| Compound | System | Method | Remark | Quadrupole coupling C_Q of ¹¹⁵In [MHz] | Field-gradient asymmetry η |
|---|---|---|---|---|---|
| InGaZnO4 in a low-density amorphous state at 5.24 g/cm³ | In atom (bonded to 6 O at 2.06 to 2.40 Å), defect-free, melt-quenched sample 3 | r2SCAN meta-GGA | such values missed their lab check, which had only other elements; a learned potential made the glass | -129 | 0.47 |